DFT results

Task: estimate the HSE06 result for amorphous Ga-Sn-Zn-O (Ga:Sn:Zn = 1:2:4) (remark: a learned potential made the glass; not checked against measurements).
Answer: mean effective mass of electrons 0.269 m0